DFT results

Compound & Symmetry & Method & B0 [GPa] \\
\hline
tetragonal Nb3Ru & P4/mmm, #123 & DFT-PBEsol & 222 \\
cubic Ag7Si & Fm-3m, #225 & GFN1-xTB (tight binding) & 115 \\
trigonal Hf3NbGa2N2 & P3m1, #156 & DFT-PBEsol & 175 \\
cubic BaSrAlNbO6 & F-43m, #216 & DFT (LDA) & 191 \\